DFT results

- N6S5 in #15: DFT-r2SCAN calculated energy band gap 2.46 eV
- AgGaTeS in #9: G0W0 with spin-orbit coupling calculated energy band gap 1.65 eV
- MgHf5N6 in #12, isolated Lu solute atom: DFT-r2SCAN solution enthalpy ΔH_sol of lutetium -2.41 eV, enthalpy of solution of Lu at saturation 0.11 eV, Lu-induced volume change per dopant atom 5.2 Å^3
- Hf2TiN in #194: DFT-r2SCAN modulus of rigidity (G) 88 GPa, Young modulus 222 GPa
- Ag2HgSnTeS3 in #8: DFT-HSE06 valence-band N_v*K* at the HSE06 level 3.7, smallest principal hole effective mass (HSE06) 0.28 m_e, largest eigenvalue of the HSE06 hole effective mass tensor 14.62 m_e, minimum same-k energy spacing between the topmost valence band and the next near the valence band maximum in HSE06 0.29 eV, assured N_v*K* for holes (HSE06) 2.8, assured HSE06 hole DOS effective mass 1.20 m_e
- LiBiBr4 in #12: the RPA on parting layers (on PBEsol's orbitals, with r2SCAN+D4's spacing and relaxation) E_exf (RPA) 9.4 meV/Å^2
- La2IrO6 in P212121: DFT-r2SCAN density ρ 7.06 g/cm³, energy relative to competing phases -42 meV atom⁻¹, cohesive energy of the solid 6.04 eV atom⁻¹
- (101)-oriented Sc6Ni2Ge surface in #71, ISPIN = 1: DFT-r2SCAN electron work function 3.70 eV
- Al8SiO14 in Pmc21: DFT-r2SCAN density ρ 2.99 g/cm³, energy relative to competing phases 104 meV atom⁻¹, cohesive energy of the solid 6.35 eV atom⁻¹
- SrTa2Sb2O9 in #42: DFT-r2SCAN formation energy from the elements -2.59 eV atom⁻¹
- BaRhF5 in #15: DFT-r2SCAN density ρ 4.39 g/cm³, energy relative to competing phases 118 meV atom⁻¹, cohesive energy of the solid 4.49 eV atom⁻¹
- ZrNi2Si2 in #139: DFT-PBEsol modulus of rigidity (G) 89 GPa, Young modulus 230 GPa
- HfTa2N in #129, isolated Ag solute atom: DFT-r2SCAN solution enthalpy ΔH_sol of silver 1.13 eV, enthalpy of solution of Ag at saturation 1.13 eV, Ag-induced volume change per dopant atom -2.1 Å^3
- MgZnSe2 in #115: r2SCAN+rVV10 average volume per atom 24.2 Å^3/atom
- Cu8SnSi3S12 in P1: B3LYP calculated fundamental gap including spin–orbit effects 1.88 eV, density ρ 3.89 g/cm³, energy relative to competing phases 5 meV atom⁻¹
- (11-21)-oriented WNiP surface in #189: DFT-r2SCAN (remark: on the NiP side of (11−21), with the saddle 0.96 eV below the gas) DFT-r2SCAN reaction barrier for H2S dissociation starting from the free molecule and clean surface 0.00 eV